Calculated properties

Mg3Nb2O8 (C2/m) / DFT-r2SCAN / volume 11.8 Å³ per atom
Zr6Sn3C4 (P63/mmc) / DFT-r2SCAN / formation energy -0.84 eV per atom
Pt₂Ni₄Ta₃ (#71) / DFT-r2SCAN / net magnetic moment 0.00 μB per atom
SnSr₄NaSe₂S₂ (#59) / DFT-r2SCAN / net magnetic moment 0.00 μB per atom
TaSnO₃ (#5) / DFT-r2SCAN / bulk modulus 72 GPa
CdCu₂SiS₄ (#11) / r2SCAN+rVV10 / density 4.27 g/cm³ / energy above competing phases 57 meV/atom / cohesive energy 3.92 eV/atom [measured: CdCu2SiS4 (wurtz-stannite, Pmn21): density 4.258 g/cm³ (300 K, X-ray)]
10H-SiC (P3m1) / r2SCAN (on a learned potential's structures, which DFT didn't relax again where its forces were small, with any size correction from that potential's own relaxations) / migration barrier for interstitial Cu along the easiest path 1.62 eV
Mo₃Sc (#129) / DFT-r2SCAN / density 7.88 g/cm³ / energy above competing phases 11 meV/atom / cohesive energy 5.22 eV/atom / states at Fermi level 0.38 per eV per atom
Sc₂Ni₆O₉ (#162), (21̄1̄2) surface / DFT-r2SCAN / surface energy 1.08 J/m²
Hg3Sb2O2F12 (R-3m) / r2SCAN+rVV10 / density 5.44 g/cm³ / energy above competing phases 10 meV/atom / cohesive energy 3.24 eV/atom
Li2Ca2Sn2Te5 (P-3m1) / DFT-r2SCAN / formation energy -1.10 eV per atom
silica (#122), (100) surface / DFT-r2SCAN / ionization potential 5.49 eV [measured: SiO2 (amorphous): ionisation energy 9.4 eV]
orthorhombic zinc tin nitride (#33), (210) surface / DFT-r2SCAN / surface energy 1.68 J/m²
Ta₃BiY₁₂O₂₈ (#3) / r2SCANh / computed band gap 3.57 eV
Cd₁₂Hg₅GeSe₆S₁₂ (#8), (131) surface / r2SCAN+rVV10 / surface energy 0.42 J/m²
Al₃MoHf₂ (#166) / DFT-r2SCAN / resistivity at 300 K 35.3 μΩ cm